Relaxed structures from a DFT study of SiF4 adsorbed on bare β-Si3N4(0001)

They can include metastable forms and reference structures, such as a clean host or a free molecule. Learned potentials proposed many of the starting structures, and made any amorphous part.

A slab (F4H18N60Si46), relaxed in r2SCAN+rVV10 with the first 60 atoms held:
128
Lattice="13.1581 0 0 -6.5791 11.3953 0 0 0 24" pbc="T T F"
H 10.907 0.976 5
H 6.859 1.361 5
H 1.971 1.461 5
H 4.328 4.775 5
H 0.28 5.159 5
H 8.55 5.26 5
H -2.251 8.573 5
H 6.859 8.957 5
H 1.971 9.058 5
H 4.546 1.866 5.36
H -0.657 2.727 5.36
H 9.268 3.005 5.359
H -2.033 5.664 5.36
H 5.922 6.525 5.36
H 2.689 6.803 5.359
H 4.546 9.463 5.36
H -0.657 10.323 5.36
H -3.89 10.602 5.359
N 8.772 0 6.197
Si 10.487 0.212 6.197
Si 7.731 1.379 6.197
Si 1.52 2.207 6.197
N -0.203 2.392 6.197
N 4.609 2.426 6.197
N 8.752 2.779 6.197
N 2.193 3.798 6.197
Si 3.908 4.011 6.197
Si 1.152 5.177 6.197
Si 8.099 6.006 6.197
N -1.97 6.225 6.197
N 6.376 6.191 6.197
N 2.173 6.577 6.197
N -4.386 7.597 6.197
Si -2.672 7.809 6.197
Si 7.731 8.975 6.197
Si 1.52 9.804 6.197
N -0.203 9.989 6.197
N 4.609 10.023 6.197
N -4.406 10.375 6.197
N 4.386 0 7.649
N 10.985 1.02 7.649
N 1.97 1.372 7.649
N 6.782 1.406 7.649
Si 5.059 1.591 7.649
Si -1.152 2.42 7.649
Si 9.251 3.586 7.649
N -2.193 3.799 7.649
N 4.406 4.818 7.649
N 0.203 5.205 7.649
N 8.549 5.171 7.649
Si -1.52 5.389 7.649
Si 5.427 6.218 7.649
Si 2.672 7.384 7.649
N 4.386 7.597 7.649
N -2.173 8.617 7.649
N 1.97 8.969 7.649
N 6.782 9.003 7.649
Si 5.059 9.188 7.649
Si -1.152 10.017 7.649
Si -3.908 11.183 7.649
Si 10.5 0.19 9.076
Si 7.755 1.409 9.085
Si 1.48 2.184 9.124
N -0.233 2.357 9.111
N 4.636 2.421 9.112
N 8.735 2.82 9.109
N 2.191 3.79 9.126
Si 3.897 3.992 9.052
Si 1.161 5.196 9.073
Si 8.075 6.005 9.073
N -1.933 6.216 9.108
N 6.348 6.151 9.113
N 2.166 6.608 9.11
N -4.385 7.6 9.12
Si -2.655 7.78 9.073
Si 7.745 9.001 9.074
Si 1.489 9.802 9.075
N -0.237 9.955 9.117
N 4.647 10.01 9.111
N -4.414 10.414 9.11
N 2.185 11.391 9.12
N 10.891 1.046 10.531
Si 5.1 1.527 10.519
N 4.359 4.791 10.532
N 0.217 5.133 10.528
N 8.608 5.232 10.533
N 6.804 8.905 10.542
N 2.018 9.027 10.546
N 2.026 1.431 10.594
N 6.81 1.359 10.562
Si -1.155 2.415 10.647
Si 9.255 3.595 10.639
N 10.961 3.796 10.578
Si -1.512 5.367 10.629
Si 5.421 6.207 10.634
Si 2.666 7.4 10.635
N 4.384 7.581 10.596
N -2.246 8.61 10.553
Si 5.07 9.173 10.635
Si -1.161 9.975 10.645
Si -3.928 11.202 10.636
N -2.187 11.386 10.624
Si 10.458 0 11.786
Si 3.74 3.857 11.761
Si 1.335 5.244 11.784
Si 7.912 6.107 11.799
Si -2.717 7.551 11.797
Si 7.95 9.015 11.788
Si 1.362 9.978 11.79
Si 7.885 1.496 11.91
N -0.261 2.327 12.03
N 4.634 2.439 12.011
N 8.7 2.87 12.033
N 6.328 6.121 12.045
N -1.931 6.181 12.042
N 2.193 6.578 12.023
N -0.223 9.993 12.036
N 4.627 9.998 12.025
N -4.343 10.333 12.008
Si 1.344 2.142 12.057
N 8.783 0.024 12.249
N 2.143 3.792 12.243
N 8.761 7.551 12.262
F 2.041 1.45 13.314
F 6.671 1.419 13.32
Si 5.027 1.73 13.478
F 4.493 0.353 13.927
F 4.946 2.755 14.647

A slab (F4H18N60Si46), relaxed in r2SCAN+rVV10 with the first 60 atoms held:
128
Lattice="13.1581 0 0 -6.5791 11.3953 0 0 0 24" pbc="T T F"
H 10.907 0.976 5
H 6.859 1.361 5
H 1.971 1.461 5
H 4.328 4.775 5
H 0.28 5.159 5
H 8.55 5.26 5
H -2.251 8.573 5
H 6.859 8.957 5
H 1.971 9.058 5
H 4.546 1.866 5.36
H -0.657 2.727 5.36
H 9.268 3.005 5.359
H -2.033 5.664 5.36
H 5.922 6.525 5.36
H 2.689 6.803 5.359
H 4.546 9.463 5.36
H -0.657 10.323 5.36
H -3.89 10.602 5.359
N 8.772 0 6.197
Si 10.487 0.212 6.197
Si 7.731 1.379 6.197
Si 1.52 2.207 6.197
N -0.203 2.392 6.197
N 4.609 2.426 6.197
N 8.752 2.779 6.197
N 2.193 3.798 6.197
Si 3.908 4.011 6.197
Si 1.152 5.177 6.197
Si 8.099 6.006 6.197
N -1.97 6.225 6.197
N 6.376 6.191 6.197
N 2.173 6.577 6.197
N -4.386 7.597 6.197
Si -2.672 7.809 6.197
Si 7.731 8.975 6.197
Si 1.52 9.804 6.197
N -0.203 9.989 6.197
N 4.609 10.023 6.197
N -4.406 10.375 6.197
N 4.386 0 7.649
N 10.985 1.02 7.649
N 1.97 1.372 7.649
N 6.782 1.406 7.649
Si 5.059 1.591 7.649
Si -1.152 2.42 7.649
Si 9.251 3.586 7.649
N -2.193 3.799 7.649
N 4.406 4.818 7.649
N 0.203 5.205 7.649
N 8.549 5.171 7.649
Si -1.52 5.389 7.649
Si 5.427 6.218 7.649
Si 2.672 7.384 7.649
N 4.386 7.597 7.649
N -2.173 8.617 7.649
N 1.97 8.969 7.649
N 6.782 9.003 7.649
Si 5.059 9.188 7.649
Si -1.152 10.017 7.649
Si -3.908 11.183 7.649
N 8.763 0 9.121
Si 10.495 0.185 9.071
Si 7.745 1.413 9.091
Si 1.495 2.217 9.067
N -0.227 2.354 9.11
N 4.634 2.422 9.117
N 8.736 2.822 9.112
N 2.196 3.808 9.116
Si 3.92 4.008 9.105
Si 1.165 5.205 9.072
Si 8.072 6.004 9.075
N -1.924 6.217 9.112
N 6.35 6.156 9.107
N 2.164 6.615 9.11
N -4.384 7.599 9.118
Si -2.655 7.78 9.073
Si 7.746 8.999 9.073
Si 1.489 9.804 9.073
N -0.236 9.962 9.114
N 4.65 10.013 9.111
N -4.417 10.417 9.112
N 10.896 1.03 10.535
N 2.049 1.451 10.538
N 0.229 5.118 10.536
N 8.624 5.24 10.537
N -2.25 8.628 10.546
N 6.819 8.932 10.543
N 2.017 9.028 10.542
N 6.799 1.356 10.565
Si 5.077 1.553 10.552
Si -1.179 2.399 10.63
Si 9.251 3.597 10.644
N 10.967 3.792 10.585
N 4.384 4.786 10.585
Si -1.501 5.368 10.631
Si 5.424 6.211 10.634
Si 2.674 7.403 10.633
N 4.387 7.591 10.582
Si 5.082 9.173 10.635
Si -1.164 9.992 10.636
Si -3.929 11.204 10.633
N -2.198 11.393 10.623
Si 1.318 2.376 11.758
Si 1.362 5.245 11.788
Si 7.952 6.162 11.788
Si -2.685 7.571 11.8
Si -5.201 9.057 11.794
Si 1.35 9.963 11.788
Si 3.865 11.367 11.779
Si 7.884 1.481 11.905
N -0.256 2.349 12.03
N 4.639 2.421 12.048
N 8.713 2.847 12.029
Si 3.921 4.016 12.038
N -1.919 6.189 12.039
N 6.378 6.252 12.011
N 2.184 6.596 12.021
N -0.235 9.984 12.034
N 4.646 9.994 12.032
N -4.413 10.43 12.039
N 8.78 0.004 12.239
N 2.182 3.78 12.223
N -4.356 7.609 12.263
F 6.719 1.335 13.317
F 4.393 4.751 13.339
Si 5.084 1.687 13.479
F 4.449 0.321 13.85
F 5.067 2.579 14.752

A slab (F4H18N60Si46), relaxed in r2SCAN+rVV10 with the first 60 atoms held:
128
Lattice="13.1581 0 0 -6.5791 11.3953 0 0 0 24" pbc="T T F"
H 10.907 0.976 5
H 6.859 1.361 5
H 1.971 1.461 5
H 4.328 4.775 5
H 0.28 5.159 5
H 8.55 5.26 5
H -2.251 8.573 5
H 6.859 8.957 5
H 1.971 9.058 5
H 4.546 1.866 5.36
H -0.657 2.727 5.36
H 9.268 3.005 5.359
H -2.033 5.664 5.36
H 5.922 6.525 5.36
H 2.689 6.803 5.359
H 4.546 9.463 5.36
H -0.657 10.323 5.36
H -3.89 10.602 5.359
N 8.772 0 6.197
Si 10.487 0.212 6.197
Si 7.731 1.379 6.197
Si 1.52 2.207 6.197
N -0.203 2.392 6.197
N 4.609 2.426 6.197
N 8.752 2.779 6.197
N 2.193 3.798 6.197
Si 3.908 4.011 6.197
Si 1.152 5.177 6.197
Si 8.099 6.006 6.197
N -1.97 6.225 6.197
N 6.376 6.191 6.197
N 2.173 6.577 6.197
N -4.386 7.597 6.197
Si -2.672 7.809 6.197
Si 7.731 8.975 6.197
Si 1.52 9.804 6.197
N -0.203 9.989 6.197
N 4.609 10.023 6.197
N -4.406 10.375 6.197
N 4.386 0 7.649
N 10.985 1.02 7.649
N 1.97 1.372 7.649
N 6.782 1.406 7.649
Si 5.059 1.591 7.649
Si -1.152 2.42 7.649
Si 9.251 3.586 7.649
N -2.193 3.799 7.649
N 4.406 4.818 7.649
N 0.203 5.205 7.649
N 8.549 5.171 7.649
Si -1.52 5.389 7.649
Si 5.427 6.218 7.649
Si 2.672 7.384 7.649
N 4.386 7.597 7.649
N -2.173 8.617 7.649
N 1.97 8.969 7.649
N 6.782 9.003 7.649
Si 5.059 9.188 7.649
Si -1.152 10.017 7.649
Si -3.908 11.183 7.649
N 8.775 0.009 9.116
Si 10.5 0.21 9.105
Si 7.745 1.407 9.071
Si 1.493 2.206 9.074
N -0.229 2.358 9.106
N 4.655 2.418 9.112
N 8.743 2.817 9.11
N 2.196 3.8 9.119
Si 3.924 3.981 9.073
Si 1.167 5.201 9.072
Si 8.069 6.006 9.073
N -1.929 6.215 9.111
N 6.343 6.163 9.114
N 2.163 6.618 9.112
N 8.763 7.597 9.121
Si -2.662 7.781 9.07
Si 7.745 9.009 9.091
Si 1.495 9.814 9.067
N -0.227 9.951 9.11
N 4.635 10.019 9.117
N -4.422 10.419 9.112
N 6.809 1.32 10.536
N 2.046 1.441 10.537
N 4.33 4.829 10.546
N 0.241 5.134 10.543
N 8.597 5.23 10.543
N -2.262 8.627 10.535
N 2.05 9.048 10.538
N 10.963 0.988 10.584
Si 5.079 1.569 10.631
Si -1.155 2.413 10.633
Si 9.253 3.605 10.633
N -2.191 3.793 10.582
Si -1.496 5.375 10.635
Si 5.416 6.194 10.637
Si 2.651 7.406 10.633
N 4.381 7.595 10.622
N 6.8 8.953 10.565
Si 5.079 9.15 10.552
Si -1.178 9.996 10.63
Si -3.906 11.194 10.644
N -2.191 11.389 10.585
Si 7.942 1.446 11.788
Si 1.373 2.364 11.788
Si 3.895 3.773 11.8
Si 1.379 5.259 11.794
Si 7.93 6.165 11.788
Si -2.712 7.569 11.779
Si 1.318 9.972 11.758
Si 7.886 9.078 11.904
Si 10.501 0.218 12.037
N 4.66 2.39 12.039
N -0.201 2.454 12.011
N 8.763 2.798 12.021
N -1.933 6.195 12.032
N 6.346 6.187 12.034
N 2.168 6.631 12.039
N -0.255 9.946 12.03
N 4.643 10.02 12.049
N -4.442 10.444 12.029
N -4.376 7.601 12.239
N 2.183 11.377 12.223
N 2.224 3.81 12.262
F 10.971 0.954 13.338
F 6.726 8.936 13.319
Si 5.092 9.288 13.48
F 4.46 7.92 13.853
F 5.074 10.182 14.751
